Calculated properties

## diamond-cubic Ge [Fd-3m], interstitial C, at the measured lattice, charge +1, spin 1/2, about C2v symmetry, nucleus: Ge with 1 C at 1.86 Å and 2 Ge at 2.39 Å, 1.86 Å from the atom with the most spin
PBEsol on HSE06 geometries results
Voronoi spin population of the atom: 0.007 electrons

## monoclinic ZrO$_2$ [P2$_1$/c], aluminum–hydrogen complex (Al$_{\mathrm{Zr}}$–H$_{\mathrm{i}}$), charge +1, spin 1/2, about C1 symmetry, nucleus: O with 1 Al at 1.98 Å and 3 Zr at 2.22 to 2.70 Å, 2.47 Å from the atom with the most spin
r²SCAN on HSE06 geometries results
remark: a lower, rearranged state exists
Voronoi spin population of the atom: 0.142 electrons

## monoclinic HfO$_2$ [P2$_1$/c], magnesium–niobium complex (Mg$_{\mathrm{Hf}}$–Nb$_{\mathrm{Hf}}$), charge -2, spin 1/2, about C1 symmetry, nucleus: Hf with 7 O at 1.99 to 2.28 Å, 3.38 Å from the atom with the most spin
r²SCAN on HSE06 geometries results
Voronoi spin population of the atom: 0.012 electrons

## ordered Hf$_{0.5}$Zr$_{0.5}$O$_2$ [Pc], scandium–vacancy complex (Sc$_{\mathrm{Hf}}$–Vac$_{\mathrm{O}}$), polar orthorhombic phase, Hf and Zr in alternate (001) planes, charge 0, spin 1/2, on the O site with 2 Hf and 1 Zr at a mean 2.11 Å, about C1 symmetry, nucleus: Sc with 6 O at 2.11 to 2.29 Å, part of the defect, 3.91 Å from the atom with the most spin
PBEsol on HSE06 geometries results
Voronoi spin population of the atom: 0.194 electrons

## rutile SnO$_2$, tin-site gold (Au$_{\mathrm{Sn}}$), charge -1, spin 1, about D2h symmetry, nucleus: Au with 6 O at 2.13 to 2.16 Å, part of the defect and with the most spin
DD-PBE0 on HSE06 geometries results
remark: the ground state is unsure
Voronoi spin population of the atom: 1.020 electrons

## 4H-SiC, defect pair of silicon-site phosphorus and silicon-site vanadium, 4H polytype, charge 0, spin 1, on the quasi-cubic site of Si and the quasi-cubic site of Si, about C1 symmetry, nucleus: Si with 4 C at 1.83 to 1.93 Å, 3.08 Å from the atom with the most spin
DD-PBE0 on HSE06 geometries results
Voronoi spin population of the atom: 0.010 electrons

## hexagonal La2O3 [P-3m1], N on O's site next to Si on La's site, charge +3, spin 1/2, on the O site with 4 La at a mean 2.39 Å, about C1 symmetry, nucleus: Si with 3 O at 1.63 to 1.64 Å and 1 N at 1.82 Å, part of the defect, 1.82 Å from the atom with the most spin
r²SCAN on HSE06 geometries results
Voronoi spin population of the atom: 0.004 electrons

## corundum (Al$_2$O$_3$), chlorine–germanium complex (Cl$_{\mathrm{O}}$–Ge$_{\mathrm{Al}}$), charge +1, spin 1/2, about C1 symmetry, nucleus: O with 3 Al at 1.85 to 2.01 Å and 1 Ge at 2.18 Å, 2.18 Å from the atom with the most spin
r²SCAN on HSE06 geometries results
remark: this charge is never the stable one
Voronoi spin population of the atom: 0.073 electrons

## zinc-blende Si$_{0.5}$Ge$_{0.5}$ [F$\bar{4}$3m], silicon-site cadmium (Cd$_{\mathrm{Si}}$), an ordered alloy, charge 0, spin 1, about C3v symmetry, nucleus: Ge with 4 Si at 2.40 to 2.41 Å, 3.81 Å from the atom with the most spin, mean of 6 alike
PBEsol on HSE06 geometries results
remark: the ground state is unsure; probably depends on the cell's size
Voronoi spin population of the atom: 0.028 electrons

## bixbyite In$_2$O$_3$, zirconium–vacancy complex (Zr$_{\mathrm{In}}$–Vac$_{\mathrm{In}}$), charge -1, spin 1/2, on the In site with 6 O at a mean 2.18 Å and the In site with 6 O at a mean 2.19 Å, about C1 symmetry, nucleus: In with 6 O at 2.10 to 2.27 Å, 2.22 Å from the atom with the most spin
r²SCAN on HSE06 geometries results
remark: this charge is never the stable one
Voronoi spin population of the atom: -0.007 electrons

## zinc-blende GaP [F-43m], Cd on Ga's site next to Zn on Ga's site, charge -1, spin 1/2, about Cs symmetry, nucleus: P with 3 Ga at 2.33 to 2.35 Å and 1 Cd at 2.51 Å, 4.07 Å from the atom with the most spin
r²SCAN on HSE06 geometries results
Voronoi spin population of the atom: 0.082 electrons

## HfSiO4 [I41/amd], Co on Hf's site, charge -3, spin 1, about C2v symmetry, nucleus: Hf with 8 O at 2.00 to 2.36 Å, 3.4 Å from the atom with the most spin, mean of 2 alike
r²SCAN on HSE06 geometries results
Voronoi spin population of the atom: -0.013 electrons

## beta-Si3N4 [P63/m], O on N's site next to Si on N's site, charge -1, spin 1/2, on the N site with 3 Si at a mean 1.74 Å and the N site with 3 Si at a mean 1.74 Å, about C1 symmetry, nucleus: Si with 3 N at 1.75 to 1.78 Å, with the most spin
HSE results
Voronoi spin population of the atom: 0.411 electrons
s contribution to the site's PAW-sphere spin magnetisation: 0.113 electrons
l = 1 component of the spin population in the atom's PAW sphere: 0.142 electrons
atomic d spin population ρ$_d$ (PAW sphere): 0.003 electrons

## GaAs, interstitial iridium atom (Ir$_{\mathrm{i}}$), charge +2, spin 1/2, about Cs symmetry, nucleus: Ga with 4 As at 2.44 to 2.47 Å, 4.1 Å from the atom with the most spin, mean of 2 alike
r²SCAN on HSE06 geometries results
Voronoi spin population of the atom: 0.026 electrons

## rutile TiO$_2$ [P4$_2$/mnm], titanium-site platinum (Pt$_{\mathrm{Ti}}$), charge +1, spin 1/2, about C1 symmetry, nucleus: Ti with 6 O at 1.82 to 2.12 Å, 2.12 Å from the atom with the most spin
r²SCAN on HSE06 geometries results
Voronoi spin population of the atom: -0.010 electrons

## sinoite (Si$_2$N$_2$O), silicon-site chromium (Cr$_{\mathrm{Si}}$), charge -2, spin 2, about C1 symmetry, nucleus: Si with 1 O at 1.64 Å and 3 N at 1.65 to 1.74 Å, 2.97 Å from the atom with the most spin
HSE results
Voronoi spin population of the atom: 0.014 electrons
s contribution to the site's PAW-sphere spin magnetisation: 0.002 electrons
l = 1 component of the spin population in the atom's PAW sphere: 0.004 electrons
atomic d spin population ρ$_d$ (PAW sphere): 0.003 electrons